{"formula": "monoclinic Mo5S7SeTe2", "sg": "No. 8", "xc": "SevenNet-l3i5+D3(BJ) (machine-learned potential)", "lowest zone-center optical phonon frequency (negative if imaginary) [cm^-1]": 41.44}
{"formula": "hexagonal MgGdAg", "sg": "No. 189", "xc": "PBEsol", "remark": "not the ground state", "lowest zone-center optical phonon frequency (negative if imaginary) [cm^-1]": 63.00}
{"formula": "trigonal Ga6P5As", "sg": "No. 157", "xc": "PBEsol", "lowest zone-center optical phonon frequency (negative if imaginary) [cm^-1]": 70.18}
{"formula": "monoclinic Co2SnGe", "sg": "No. 14", "xc": "r2SCAN", "lowest zone-center optical phonon frequency (negative if imaginary) [cm^-1]": 91.07}
{"formula": "Sc2Rh4ZnSn", "sg": "R-3m", "xc": "PET-OMat-S (machine-learned potential)", "lowest zone-center optical phonon frequency (negative if imaginary) [cm^-1]": 107.4}
{"formula": "monoclinic In2Po5", "sg": "No. 12", "xc": "rVV10", "lowest zone-center optical phonon frequency (negative if imaginary) [cm^-1]": 25.48}
{"formula": "orthorhombic NaCaClBr2", "sg": "No. 63", "xc": "PBEsol", "lowest zone-center optical phonon frequency (negative if imaginary) [cm^-1]": 28.39}
{"formula": "tetragonal HfCoSi", "sg": "No. 139", "xc": "MACE-MPA-0 (machine-learned potential)", "lowest zone-center optical phonon frequency (negative if imaginary) [cm^-1]": 87.69}
{"formula": "Cu5Al4", "sg": "I4/mmm", "xc": "PET-MAD-S 1.6 (machine-learned potential)", "lowest zone-center optical phonon frequency (negative if imaginary) [cm^-1]": 121.4}
{"formula": "Ti2PdN", "sg": "P63/mmc", "xc": "PBEsol", "lowest zone-center optical phonon frequency (negative if imaginary) [cm^-1]": 60.56}
{"formula": "LaZr2Ir2", "sg": "I4/mmm", "xc": "PBEsol", "lowest zone-center optical phonon frequency (negative if imaginary) [cm^-1]": 75.31}
{"formula": "rhombohedral CdHg3Se2Te2", "sg": "No. 160", "xc": "MACE-MPA-0 (machine-learned potential)", "lowest zone-center optical phonon frequency (negative if imaginary) [cm^-1]": 21.11}
{"formula": "tetragonal CaFeNiAs2", "sg": "No. 119", "xc": "PET-OMat-S (machine-learned potential)", "remark": "not the ground state", "lowest zone-center optical phonon frequency (negative if imaginary) [cm^-1]": 96.52}
{"formula": "rhombohedral Ni2CuSn4", "sg": "No. 166", "xc": "PBEsol", "lowest zone-center optical phonon frequency (negative if imaginary) [cm^-1]": 72.10}
{"formula": "tetragonal Ba4SrAu5", "sg": "No. 123", "xc": "PBEsol", "lowest zone-center optical phonon frequency (negative if imaginary) [cm^-1]": 22.57}
{"formula": "Rh4Co", "sg": "I4/m", "xc": "SevenNet-0 (machine-learned potential)", "lowest zone-center optical phonon frequency (negative if imaginary) [cm^-1]": 123.7}
{"formula": "trigonal FeCo3Pd2", "sg": "No. 164", "xc": "MACE-MPA-0 (machine-learned potential)", "lowest zone-center optical phonon frequency (negative if imaginary) [cm^-1]": 56.66}
{"formula": "orthorhombic Na2AgCl3", "sg": "No. 71", "xc": "PET-MAD-S 1.6 (machine-learned potential)", "lowest zone-center optical phonon frequency (negative if imaginary) [cm^-1]": 62.85}
{"formula": "tetragonal SrPtAgGa2", "sg": "No. 129", "xc": "PBEsol", "lowest zone-center optical phonon frequency (negative if imaginary) [cm^-1]": 51.47}
{"formula": "Ti2TaNb8", "sg": "C2/m", "xc": "PBEsol", "lowest zone-center optical phonon frequency (negative if imaginary) [cm^-1]": 73.72}
{"formula": "monoclinic RhAuGa3", "sg": "No. 12", "xc": "PET-MAD-S 1.6 (machine-learned potential)", "remark": "doubtful", "lowest zone-center optical phonon frequency (negative if imaginary) [cm^-1]": 23.53}
{"formula": "monoclinic MnAuO3", "sg": "No. 11", "xc": "PBEsol", "remark": "not the ground state", "lowest zone-center optical phonon frequency (negative if imaginary) [cm^-1]": 106.5}
{"formula": "trigonal CrTi2MoN4", "sg": "No. 156", "xc": "PBEsol", "lowest zone-center optical phonon frequency (negative if imaginary) [cm^-1]": 147.4}
{"formula": "monoclinic Sn3GeSe4", "sg": "No. 13", "xc": "MACE-MPA-0 (machine-learned potential)", "lowest zone-center optical phonon frequency (negative if imaginary) [cm^-1]": -49.38}